Calculated properties

r²SCAN+rVV10//rev-vdW-DF2 gives the reaction SiH2I2* → SiH2I* + I* on Si-terminated NbSi2(10-12) precovered with 16.3 F per nm² (1.53 nm² cell) (remark: not checked against measurements; the surface itself rearranges; it may split as it lands; the layer rearranges into a higher form than its reference, and a lower one may exist; an adsorbed state may be short-lived; the layer has a lower arrangement that the search missed; may include a further rebuilding of the surface) a reaction energy (each species adsorbed separately) of 1.12 eV.
ωB97M-V//ωB97X-D3(BJ) predicts that the exchange reaction RuCl4(g) + Al(C2H5)3(g) → Ru(C2H5)Cl3(g) + Al(C2H5)2Cl(g) (remark: not checked against measurements; a ground state's spin is unsure) has a reaction enthalpy at 298 K of -164.9 kJ/mol, a Gibbs energy of reaction at 100 °C and 1 bar of -170.7 kJ/mol, a Gibbs energy of reaction at 200 °C and 1 bar of -172.7 kJ/mol, a Gibbs energy of reaction at 300 °C and 1 bar of -174.8 kJ/mol and a Gibbs energy of reaction at 400 °C and 1 bar of -176.9 kJ/mol.
HSE06-D3(BJ)//r²SCAN+rVV10 gives the etch step (*Si)Si(OH)3 + H2O2(g) → *Si(OH) + Si(OH)4(g) (H2O2 breaking the last Si-Si back bond; once the site has reacted with 2 H2O) on Si(110), with one H on each top Si atom (1.25 nm² cell) (remark: not checked against measurements; may include the relief of strain in an etched pit) a reaction energy (from the separated reactants to the separated products) of -6.32 eV, a reaction energy (from the separated reactants to the adsorbed products, before desorption) of -7.02 eV and a desorption energy of the gaseous product of 0.69 eV.
LAK with a full core hole on r²SCAN geometries gives an O atom (of a hydroxyl; neighbours Zn at 1.94 Å (which has 4 O), In at 2.06 Å (5 O); H at 0.987 Å; 0.99 Å from the defect) at interstitial H (charge +1; as a hydroxyl; nearest metals Zn at 2.5 Å, In at 2.7 Å, Zn at 2.7 Å, In at 2.8 Å and In at 3.5 Å) in amorphous multicomponent oxide with In, Ga and Zn cations in a mole ratio of 2:1:2 (1 eV smearing, energy calibration from the experimental ZnO peak position) (remark: not checked against measurements; a learned potential made the glass; includes a lasting rearrangement of the glass) a peak cross-section of the O K-edge absorption (the only peak) of 1.48 Mb.
r2SCAN predicts that antimony in place of an tungsten atom in amorphous W$_2$C (sample mean, one value per site) (remark: not checked against measurements; a learned potential made the glass; some hops differ from the host atom's; only 2 sites gave a value; sites were chosen for an easy hop of the host's atom) has a binding energy to a neighbouring W vacancy (positive if they attract) of 0.06 eV.
HSE06 predicts that the (Va$_\text{O}$ + Va$_\text{O}$) complex in β-gallium(III) oxide [No. 12] (charge +1, spin 1/2, on the O site with 3 Ga at a mean 1.91 Å and the O site with 3 Ga at a mean 1.87 Å, about C1 symmetry, nucleus: O with 3 Ga at 1.85 to 1.95 Å, 1.9 Å from the atom with the most spin) (remark: this charge is never the stable one) has a net p spin on the atom (in its PAW sphere) of 0.027 electrons.
DD-r²SCAN gives a Ca$_\text{Y}$ center in cubic yttria (6-coordinate Y site, mean Y–O bond length 2.28 Å, spin-only moments 2 μB (charge +1) and 1 μB (charge 0)) (remark: the same atoms are lower as another defect; the host itself traps this carrier about as well) a transition level above valence band (+1/0) of 1.11 eV and a transition level below conduction band (+1/0) of 5.70 eV.
PBEsol predicts that perovskite BaTiO3 with 1 Y for Ba and 1 Al for Ti in 8 formula units (one quasi-random cell, stress-free, space group Cm) (remark: not checked against measurements) has a lowest zone-center optical phonon (40-atom cell, no LO-TO splitting) of 64 cm-1 and a highest zone-center optical phonon (40-atom cell, no LO-TO splitting) of 784 cm-1.
r2SCAN predicts that the (In$_\text{Ga}$ + Mg$_\text{Ga}$) complex in GaN (gallium(III) nitride) (net charge -1 e) has a Bader charge of N (one atom 1.3 Å from the defect's centre) of -1.70 e, a Bader charge of N (one atom 2.2 Å from the defect's centre) of -1.73 e, a Bader charge of N (mean over 2 atoms 2.7 Å from the defect's centre) of -1.61 e, a Bader charge of Ga (mean over 4 atoms 2.8 Å from the defect's centre) of 1.61 e, a Bader charge of N (mean over 2 atoms 3.2 Å from the defect's centre) of -1.72 e and a Bader charge of Ga (one atom 3.5 Å from the defect's centre) of 1.61 e.
HSE06 ΔSCF on r²SCAN geometries predicts that the (Sn$_\text{Hf}$ + Zr$_\text{Hf}$) complex in monoclinic hafnia [No. 14] (charge -2, atom: O with 1 Zr at 1.98 Å, 1 Hf at 2.08 Å and 1 Sn at 2.17 Å, 2.0 Å from the defect) (remark: such values missed their lab check) has a core-level O 1s binding-energy shift (relative to the same site in the perfect crystal) of -0.88 eV and a core-level O 1s binding-energy shift (relative to the mean over O's sites in the perfect crystal) of -1.14 eV.
r²SCAN+rVV10 gives trimethyl(methylcyclopentadienyl)platinum(IV) on the clean Pd(111) surface (adsorbed as the whole molecule, 0.95 per square nanometre) a net Bader charge on the adsorbate of 0.16 e and a work function change on adsorption of -1.32 eV.
PBE0-D3(BJ)//ωB97X-D3(BJ) gives the gas-phase ligand exchange Ni(acac)2 + SiH(CH3)3 → NiH(acac) + Si(CH3)3(OC(CH3)(CHC(CH3)(O))) (acac: acetylacetonate) (remark: not checked against measurements; a ground state's spin is unsure) a reaction enthalpy at 298 K of 121.0 kJ/mol.
r2SCAN predicts that an O atom (bonded to 2 In and 1 Ga; 2.70 Å from the defect) at an O vacancy holding two H (charge 0; as two H on metals; the missing O was bonded to 2 In and 2 Ga; nearest metals Ga at 2.0 Å, Ga at 2.0 Å, In at 2.6 Å, In at 2.6 Å and Ga at 3.5 Å) in amorphous In-Ga-O with In:Ga = 2:1 (remark: not checked against measurements; a learned potential made the glass; with the core hole its sign may differ) has an initial-state O 1s binding-energy shift (relative to its element's mean in the defect-free film) of 0.23 eV and an initial-state O 1s binding-energy shift (relative to the same atom without the defect) of -0.20 eV.
PBEsol gives TaC (tantalum monocarbide) [No. 225] (fully relaxed (110)[1-10] shear deformation) (remark: the same calculation in r2SCAN missed its lab check; in r2SCAN an instability sets in before the peak) an ideal shear strength (first peak of the true stress) of 40.7 GPa.
HSE06 gives interstitial Au in α-Al2O3 [R-3c] (charge 0, spin 1/2, about C1 symmetry, nucleus: O with 3 Al at 1.82 to 1.95 Å and 1 Au at 2.23 Å, 2.23 Å from the atom with the most spin) (remark: this charge is never the stable one) a principal ¹⁷O hyperfine value (smallest in size) of -80.5 MHz, a principal ¹⁷O hyperfine value (middle in size) of -80.7 MHz, a principal ¹⁷O hyperfine value (largest in size) of -156 MHz and a core-polarization part of the isotropic ¹⁷O hyperfine coupling of 19.9 MHz.
PBEsol gives Ru at the coincidence interface of Rh(111) with Ti(0001) (one solute atom per 1.00 nm², matched at 16:13 surface cells, rotated by 13.9°, Ti strained by 1.6% and 1.6%) (remark: not checked against measurements; an idealized interface, with no sites tried inside the Ti; a lower structure may exist) a segregation energy from a substitutional site in bulk Rh (negative if bound) (most stable site) of 0.10 eV.